DFT results

Q³ α-cristobalite SiO2(101) surface (4.9 SiOH nm⁻²), band of the antisymmetric Si-H stretch of SiH2 bonded to Cl and O (one mode per cell) at the reacting site after the step O-SiMe3* + SiH2Cl2 → O-SiH2Cl* + SiMe3Cl (earlier: SiMe3(NMe2) binds at O-H and loses NMe2 as HNMe2), 1.6 nm² per periodic cell by GGA-PBEsol (remark: not checked against measurements; the product may have lower forms; rough, from few k-points) → total in-plane IR intensity per cell (both components added) 100 km/mol
Si(100)-2×1 saturated with one OH and one H per dimer (OH groups aligned on one side of the row), band of the bend of SiH bonded to three Si (4 modes per cell) at the reacting site after the step O-H* + O-MoO2Cl* → (O)2MoO2* + HCl (earlier: MoO2Cl2 binds at O-H and loses Cl as HCl), 1.2 nm² per periodic cell by r²SCAN+rVV10 (remark: not checked against measurements; the product may have lower forms) → IR band intensity per simulation cell (electric field along the surface normal) 0.6 km/mol
clean Ru(0001), band of the W-Cl stretch of Cl bonded to W (one mode per cell) at the reacting site after the step WCl4* → WCl3* + Cl* (earlier: WCl5 dissociates at its bond to Cl), 1.0 nm² per periodic cell by rev-vdW-DF2 (remark: not checked against measurements; the product may have lower forms) → IR band intensity per simulation cell (electric field along the surface normal) 25 km/mol
bare amorphous InGaZnO4, band of the antisymmetric deformation of CH3 bonded to two Zn (2 modes per cell) at the reacting site after the step AlMe2* → AlMe* + Me* (earlier: AlMe3 monomer dissociates at its bond to Me), 1.2 nm² cell by GGA-PBEsol (remark: not checked against measurements; one small patch, and a learned potential made the glass; the product may have lower forms; rough, from few k-points) → total in-plane IR intensity per cell (both components added) 9.0 km/mol
β-Si3N4(0001) with 6.0 NH2/nm² and 6.0 NH/nm², band of the antisymmetric N-H stretch of weakly hydrogen-bonded NH2 bonded to Si (one mode per cell) at the reacting site after the step N-H* + N-Hf(NH2)3* → (N)2Hf(NH2)2* + NH3 (earlier: HfCl4 binds at N-H and loses Cl as HCl, then NH3 replaces the grafted group's Cl with NH2, releasing HCl (three times)), 1.5 nm² per periodic cell by rev-vdW-DF2 (remark: not checked against measurements; the product may have lower forms) → IR band intensity per simulation cell (electric field along the surface normal) 2.2 km/mol
clean Rh(111), band of the antisymmetric C-H stretch of CH3 bonded to Al (2 modes per cell) at the reacting site after the step AlMe3 → AlMe2* + Me*, 1.0 nm² per periodic cell by GGA-PBEsol (remark: not checked against measurements; the product may have lower forms) → IR band intensity per simulation cell (electric field along the surface normal) 0.2 km/mol
a-HfO2 surface at a coverage of 6.7 OH/nm², band of the symmetric Hf-O stretch of OH bonded to two Hf (mixed with the Hf-O stretch of OH bonded to Hf; one mode per cell), 1.2 nm² per periodic cell by GGA-PBEsol (remark: not checked against measurements; one small patch, and a learned potential made the glass; less sure, as it couples to atoms that were held) → IR band intensity per simulation cell (electric field along the surface normal) 26 km/mol
surface-hydroxylated α-Al2O3(0001) with bridge-bonded OH at an areal density of 15.3 nm⁻², band of the rock of CH3 bonded to Si (4 modes per cell) at the reacting site after the step O-H* + SiMe2(NMe2)2 → O-SiMe2(NMe2)* + HNMe2, 1.4 nm² per periodic cell by r²SCAN+rVV10 (remark: not checked against measurements; the product may have lower forms) → IR band intensity per simulation cell (electric field along the surface normal) 12 km/mol